First-principles data

We ran r2SCAN+rVV10 on Pb substituting for Ga (9-fold site) in Ti5Ga4 (P63/mcm) (1 in 16) and found that its substitution energy E_sub is 0.70 eV.

When Fe_Ni (site 1 of 2) in CoNi3Si8 (#47) (1 in 6) is calculated with DFT-PBE, the substitution energy E_sub is -0.28 eV.

When Te_As (site 1 of 2) in ordered InP0.25As0.75 (#25) (1 in 12) is calculated with PET-OMAD-S (machine-learned potential), the substitution energy E_sub is -0.12 eV.

When W substituting for Nb in K2SbNbO6 (P4/mmm) (1 in 4) is calculated with DFT-PBEsol (remark: doubtful), the substitution energy E_sub is 1.60 eV.

When Al substituting for Be in antifluorite Be2B (Fm-3m) (1 in 32) is calculated with PET-OMat-S (machine-learned potential), the substitution energy E_sub is -0.01 eV.

We ran SevenNet-0 (machine-learned potential) on Pt_Ir in LiIr (#187) (1 in 18) and found that its substitution energy E_sub is -0.72 eV.

We ran vdW-DF on Ge_Ga in SrGaAl2As (#156) (1 in 6) (remark: doubtful: it includes the strain energy of another functional's geometry) and found that its substitution energy E_sub is -0.32 eV.

We ran DFT-r2SCAN on Ga substituting for Ge in Sn2GeSiO8 (Cmmm) (1 in 4) and found that its substitution energy E_sub is 0.98 eV.

We ran DFT (LDA) on Co_Pt in CaF2-type PtGa2 (1 in 8) (remark: doubtful: it includes the strain energy of another functional's geometry) and found that its substitution energy E_sub is 1.07 eV.

We ran DFT-PBEsol on Cl_O (next to 5 Mg and 1 Zn) in Mg5ZnO6 (#12) (1 in 12) (remark: doubtful: it includes the strain energy of another functional's geometry) and found that its substitution energy E_sub is 6.11 eV.

When Sn_Hf in ε-hafnium dihydride (#139) (1 in 16) is calculated with DFT-r2SCAN, the substitution energy E_sub is 4.53 eV.

We ran MACE-MPA-0 (machine-learned potential) on P substituting for O (next to 5 Ca and 1 Cd) in Ca3CdO4 (Cmmm) (1 in 16) and found that its substitution energy E_sub is 6.19 eV.

When Si_Al in ordered In0.5Al0.5Sb (#156) (under -1.2% of biaxial strain in the (0001) plane, 1 in 9) is calculated with PET-MAD-S 1.6 (machine-learned potential), the substitution energy E_sub is 1.20 eV.

We ran DFT (LDA) on Pb_Ga (site 1 of 3) in ordered In0.25Ga0.75Te (#156) (1 in 12) (remark: doubtful: it includes the strain energy of another functional's geometry) and found that its substitution energy E_sub is 1.14 eV.

When Br_S in HfSnSSe3 (#156) (1 in 4) is calculated with DFT-PBE (remark: doubtful: it includes the strain energy of another functional's geometry), the substitution energy E_sub is -0.24 eV.

When Sb_Ge in thortveitite-type indium germanate (#12) (1 in 6) is calculated with DFT-PBEsol (remark: doubtful), the substitution energy E_sub is 2.36 eV.